[rev-vdW-DF2] BH3 adsorbed on Mo(110) already carrying 10.7 O adatoms per square nanometre, surface cell area 1.12 nm² (remark: the layer has a lower arrangement that the search missed): shortest adsorbate-to-substrate B–Mo bond distance = 2.30 Å, shortest adsorbate-to-substrate H–Mo bond distance = 1.96 Å, maximum B–H bond distance in the adsorbate = 1.26 Å